{"compound": "RhNiAl2", "space_group": "P4/mmm", "method": "DFT-r2SCAN", "formation energy from the elements [eV/atom]": -0.9}